Simulation summary

Calculations on InGa2Al3P6 (Cm) with PET-OMat-S (machine-learned potential) yield a bulk modulus K of 75 GPa. With PET-OMat-S (machine-learned potential), we obtain for a (100) slab of rutile VO2 (thickness t = 9.1 Å) a surface energy per unit area of 1.03 J/m^2. As measured, Mn3Ga (tetragonal, I4/mmm) has a density of 7184 kg/m³ (300 K, from X-ray cell). With DFT (LDA), we obtain for Mn3Ga (No. 194) a unit-cell parameter a of 5.003 Å, a lattice parameter c of 4.049 Å, a theoretical density of 8.877 g/cc, a mean nearest-neighbour distance of 2.433 Å and a shortest interatomic distance d_min of 2.410 Å. Calculations on neutral V_O (4-fold site) in hexagonal La2O3 (in the oxygen-rich limit, using a cell of 30 atoms) with DFT-PBE yield a formation energy of 6.43 eV.